First-principles data

formula  symmetry  theory  result
Cu₃SmPb₂Sr₂O₈  P4/mmm  DFT-r2SCAN  cell volume per atom 14.5 A^3/atom
rhombohedral K<sub>2</sub>LiNiBr<sub>6</sub>  R-3m, rhombohedral  r2SCAN+U+rVV10  heat of formation -1.26 eV/atom
CrSiO₃  C2/c  r2SCAN+U shifted to the HSE06 gap  static index of refraction (electronic only) 1.74; high-frequency dielectric constant 3.01; refractive index at a wavelength of 589 nm 1.76; static electronic birefringence 0.054; double refraction for 589 nm light 0.054; direct optical absorption onset E<sub>onset</sub> at 1 μm⁻¹ 2.73 eV
hexagonal Ca<sub>5</sub>Sb<sub>3</sub>  P6<sub>3</sub>/mcm, hexagonal  r2SCAN+rVV10  lightness (L*) 69; CIELAB a* (+ red, − green) -5; yellowness (b*) -1; CIELAB chroma C* 5